{"formula": "YTaN2", "sg": "Pnma, #62", "xc": "r2SCAN", "negative of the reaction energy with solid Cu [eV per Cu atom]": 0.00, "relative mass increase Δm/m0 for the first Cu uptake step [%]": 0.0}